Simulation summary

* alpha-GaN, Au_{Ga}, charge +1, spin 3/2, about C3v symmetry, nucleus: Ga with 4 N at 1.94 to 1.95 Å, 5.52 Å from the atom with the most spin, mean of 3 alike: hybrid DFT (HSE06) (remark: the isotropic part lacks core polarization) isotropic ⁶⁹Ga hyperfine coupling a -2.36 MHz, axial ⁶⁹Ga hyperfine coupling b (A∥ = a + 2b) 0.14 MHz